Computed values

We ran r²SCAN + spin-orbit coupling on holes in the valence band of CuYOSe [P4/nmm] and found that its Seebeck coefficient at 600 K (doping 1e+18 per cm³) is 684 μV/K, its Seebeck coefficient at 600 K (doping 1e+19 per cm³) is 486 μV/K, its Seebeck coefficient at 600 K (doping 1e+20 per cm³) is 294 μV/K and its Seebeck coefficient at 600 K (doping 1e+21 per cm³) is 127 μV/K.
We ran r²SCAN + spin-orbit coupling on negative charge carriers (e⁻) in InHgAsSe [R3m] (remark: The undoped crystal's own electrons and holes change the coefficient by 10 μV/K or more up to 10¹⁸ per cm³ at 300 K, up to 10¹⁸ at 600 K and up to 10¹⁹ at 900 K, and the second set's often at heavier doping and lower temperature too. Those values hang on the gap, and on giving electrons and holes the same relaxation time. r2SCAN can close a real gap) and found that its Seebeck coefficient at 600 K (doping 1e+18 per cm³) is -71 μV/K and its Seebeck coefficient at 600 K (doping 1e+19 per cm³) is -81 μV/K.
When electrons in CdIn2GeAs4 [I-42m] is calculated with r²SCAN + spin-orbit coupling (remark: The undoped crystal's own electrons and holes change the coefficient by 10 μV/K or more up to 10¹⁸ per cm³ at 600 K and up to 10¹⁸ at 900 K, and the second set's often at heavier doping and lower temperature too. Those values hang on the gap, and on giving electrons and holes the same relaxation time. r2SCAN usually makes a gap too narrow. HSE06 gives these bands a gap of 0.44 eV), the Seebeck coefficient at 600 K (doping 1e+18 per cm³) is -111 μV/K and the Seebeck coefficient at 600 K (doping 1e+19 per cm³) is -65 μV/K.
When holes in the valence band of Ge5Te4Se [I4/mmm] is calculated with r²SCAN + spin-orbit coupling (remark: The undoped crystal's own electrons and holes change the coefficient by 10 μV/K or more up to 10¹⁸ per cm³ at 300 K, up to 10¹⁹ at 600 K and up to 10²⁰ at 900 K, and the second set's often at heavier doping and lower temperature too. Those values hang on the gap, and on giving electrons and holes the same relaxation time. r2SCAN usually makes a gap too narrow. HSE06 gives these bands a gap of 0.25 eV), the Seebeck coefficient at 600 K (doping 1e+18 per cm³) is 106 μV/K, the Seebeck coefficient at 600 K (doping 1e+19 per cm³) is 143 μV/K, the Seebeck coefficient at 600 K (doping 1e+20 per cm³) is 157 μV/K and the Seebeck coefficient at 600 K (doping 1e+21 per cm³) is 62 μV/K.
We ran r²SCAN + spin-orbit coupling on negative charge carriers (e⁻) in yttrium sesquiselenide (Y2Se3) [C2/m] and found that its Seebeck coefficient at 600 K (doping 1e+18 per cm³) is -587 μV/K, its Seebeck coefficient at 600 K (doping 1e+19 per cm³) is -390 μV/K, its Seebeck coefficient at 600 K (doping 1e+20 per cm³) is -203 μV/K and its Seebeck coefficient at 600 K (doping 1e+21 per cm³) is -56 μV/K.
We ran r²SCAN + spin-orbit coupling on holes in Pb3Zr2TiO9 [Cm] and found that its Seebeck coefficient at 600 K (doping 1e+18 per cm³) is 619 μV/K, its Seebeck coefficient at 600 K (doping 1e+19 per cm³) is 422 μV/K, its Seebeck coefficient at 600 K (doping 1e+20 per cm³) is 242 μV/K and its Seebeck coefficient at 600 K (doping 1e+21 per cm³) is 104 μV/K.
We ran HSE06 + spin-orbit coupling on electrons in La4NiO8 [Cmmm] and found that its Seebeck coefficient at 600 K (doping 1e+18 per cm³) is -739 μV/K, its Seebeck coefficient at 600 K (doping 1e+19 per cm³) is -540 μV/K, its Seebeck coefficient at 600 K (doping 1e+20 per cm³) is -343 μV/K and its Seebeck coefficient at 600 K (doping 1e+21 per cm³) is -149 μV/K.
We ran r²SCAN + spin-orbit coupling on negative charge carriers (e⁻) in barium hydride (BaH2) [Pnma] and found that its Seebeck coefficient at 600 K (doping 1e+18 per cm³) is -652 μV/K, its Seebeck coefficient at 600 K (doping 1e+19 per cm³) is -454 μV/K, its Seebeck coefficient at 600 K (doping 1e+20 per cm³) is -260 μV/K and its Seebeck coefficient at 600 K (doping 1e+21 per cm³) is -98 μV/K.
We ran HSE06 + spin-orbit coupling on negative charge carriers (e⁻) in kalicinite (potassium hydrogen carbonate) and found that its Seebeck coefficient at 600 K (doping 1e+18 per cm³) is -563 μV/K, its Seebeck coefficient at 600 K (doping 1e+19 per cm³) is -366 μV/K, its Seebeck coefficient at 600 K (doping 1e+20 per cm³) is -178 μV/K and its Seebeck coefficient at 600 K (doping 1e+21 per cm³) is -53 μV/K.
When negative charge carriers (e⁻) in delafossite ScAgO2 [R-3m] is calculated with r²SCAN + spin-orbit coupling, the Seebeck coefficient at 600 K (doping 1e+18 per cm³) is -556 μV/K, the Seebeck coefficient at 600 K (doping 1e+19 per cm³) is -359 μV/K, the Seebeck coefficient at 600 K (doping 1e+20 per cm³) is -175 μV/K and the Seebeck coefficient at 600 K (doping 1e+21 per cm³) is -66 μV/K.
We ran HSE06 + spin-orbit coupling on electrons in half-Heusler LuNiSb [F-43m] and found that its Seebeck coefficient at 600 K (doping 1e+18 per cm³) is -18 μV/K, its Seebeck coefficient at 600 K (doping 1e+19 per cm³) is -316 μV/K, its Seebeck coefficient at 600 K (doping 1e+20 per cm³) is -258 μV/K and its Seebeck coefficient at 600 K (doping 1e+21 per cm³) is -88 μV/K.
When holes in the valence band of NbAgK2S4 [Fddd] is calculated with HSE06 + spin-orbit coupling, the Seebeck coefficient at 600 K (doping 1e+18 per cm³) is 699 μV/K, the Seebeck coefficient at 600 K (doping 1e+19 per cm³) is 501 μV/K, the Seebeck coefficient at 600 K (doping 1e+20 per cm³) is 306 μV/K and the Seebeck coefficient at 600 K (doping 1e+21 per cm³) is 133 μV/K.